DFT results

Sr2FeAlO6 [P4/mmm]
functional: r²SCAN+U
V_zz(Sr): -0.16 ×10²¹ V/m²
EFG asymmetry parameter η at the Sr site: 0.00
Sr NQCC (absolute value): 1.14 MHz
maximum strontium nuclear quadrupole resonance (NQR) frequency: 0.191 MHz
V_zz(Fe): -3.20 ×10²¹ V/m²
EFG asymmetry parameter η at the Fe site: 0.00

ordered Ga0.5Al0.5 [I41/amd]
functional: r²SCAN
average Bader charge of Ga: -0.56 e
average Bader charge of Al: 0.56 e

SrCaTi2N4 [P4mm]
functional: r²SCAN
m_e* (∥ ab): 0.23 m₀

La2BC2 [I4/mmm]
functional: r²SCAN
V_zz(La): 24.1 ×10²¹ V/m²
EFG asymmetry parameter η at the La site: 0.00
La NQCC (absolute value): 120 MHz
maximum lanthanum nuclear quadrupole resonance (NQR) frequency: 25.7 MHz
V_zz(B): -3.08 ×10²¹ V/m²
EFG asymmetry parameter η at the B site: 0.00

AgRuO3 [R-3]
functional: r²SCAN
splitting between the top valence band and the next same-spin band: 0.53 eV

Ba4Pa3VO12 [Im-3m]
functional: r²SCAN
plasma frequency ω_p: 0.61 eV
rms band velocity at the Fermi level: 0.52 ×10⁵ m/s
bulk resistivity × electron mean free path: 73.8 ×10⁻¹⁶ Ω m²
degree of transport spin polarisation: 100 %

LiUGeO5 [C2/c]
functional: r²SCAN+U shifted to the HSE06 gap
direct absorption edge (α = 1 μm⁻¹): 5.12 eV
theoretical onset energy in excess of the band gap E_g: 1.18 eV
direct absorption edge (α = 10 μm⁻¹): 5.44 eV
direct contribution to the absorption coefficient at 589 nm: 0.00 per μm
ideal solar cell efficiency for a 0.5 μm thick absorber with direct absorption only: 0.0 %

Sc4RhPt2Ag [R-3m]
functional: r²SCAN
electronic density of states at the Fermi level N(E_F): 0.49 per eV per atom

LaCuAu4Ga2 [R-3m]
functional: r²SCAN
electronic density of states at the Fermi level N(E_F): 0.34 per eV per atom

Y2GeNbN5 [Cmc21]
functional: r²SCAN
average Bader charge of Y: 2.04 e
average Bader charge of Ge: 2.02 e
average Bader charge of Nb: 2.40 e
average Bader charge of N: -1.70 e

C14H21NO4 [P-1]
functional: r²SCAN+rVV10
mean Bader atomic volume of carbon: 9.2 Å³
mean Bader atomic volume of hydrogen: 6.4 Å³
mean Bader atomic volume of oxygen: 13.9 Å³
mean Bader atomic volume of nitrogen: 9.2 Å³

TiV2Mo3B4 [Amm2]
functional: r²SCAN
C_abs/V of a small sphere in water (400–700 nm): 11 μm²/μm³
C_abs/V of a small sphere in water (700–1350 nm): 4.1 μm²/μm³